Simulation summary

Ni diffusion along the Σ5 (310)[001] symmetric tilt grain boundary in fcc Ag
functional: RPBE
remark: the same calculation in r2SCAN missed its lab check
segregation energy from its most stable site in bulk Ag (negative if bound): -0.26 eV